Computed values

At the r2SCAN level, yttrium scandium telluride (YSc3Te8) (space group C2) shows a density of states N(E) averaged over approximately EF ± 0.4 eV of 0.341 states/eV per atom and an energy of mixing ΔE_mix (reference states: ScTe2 and YTe2, both in space group Immm) of 8.156 meV/atom.